First-principles data

Task: estimate the DFT-r2SCAN result for interstitial Au in zinc-blende AlP [F-43m] (remark: this charge state isn't settled).
Answer: r_min(Au–Al), charge state q = 0 2.43 Å